Simulation summary

glassy InGaZnO4, H atom (neighbours In at 1.89 Å (which has 4 O), In at 1.98 Å (5 O); nearest O at 2.65 and 2.82 Å) at an O vacancy holding two H (charge 0; as two H on metals; the missing O was bonded to 2 In and 1 Zn; nearest metals In at 2.0 Å, In at 2.4 Å, Zn at 3.2 Å, Ga at 3.3 Å and Ga at 3.6 Å) | r2SCAN (remark: such values missed their lab check, which had only other elements; a learned potential made the glass) | quadrupole coupling C_Q of ²H: 0.035 MHz | field-gradient asymmetry η: 0.77
amorphous indium gallium zinc oxide with an atomic ratio of In:Ga:Zn = 3:2:1, H atom (neighbours Ga at 1.61 Å (which has 3 O), Zn at 2.19 Å (4 O); nearest O at 2.76 and 2.78 Å) at an O vacancy holding two H (charge +2; as one H on metal and a hydroxyl; the missing O was bonded to 2 In, 1 Ga and 1 Zn; nearest metals Ga at 1.9 Å, Zn at 2.4 Å, In at 2.7 Å, In at 3.0 Å and In at 3.7 Å) | HSE06 on r2SCAN geometries (remark: such values missed their lab check, which had only other elements; a learned potential made the glass) | quadrupole coupling C_Q of ²H: 0.068 MHz | field-gradient asymmetry η: 0.10